Computed values

GGA-PBEsol predicts that Ti3Ru2In3 (space group P-62m) has a theoretical E_gap of 0.00 eV.